Computed values

According to RPBE-D3//r2SCAN+rVV10, acetylacetone (enol) adsorbed on fluorinated monoclinic HfO2(-111), with 18.3 F per nm² (coverage 0.76 per nm², intact) (remark: not checked against measurements; the surface is metastable, as it has a lower form; a bond of the surface opens) has an adsorption energy (negative if bound) of -1.48 eV.

According to r2SCAN+rVV10//rev-vdW-DF2, adsorbed NHNH on Ir(111) with preadsorbed F at 13.6 atoms/nm² (1.03 nm² cell) (remark: the same calculation in rev-vdW-DF2 missed its lab check on clean surfaces) has an adsorption energy (negative if bound) of -3.84 eV and a change in adsorption energy from the clean surface (positive if weaker) of -1.44 eV.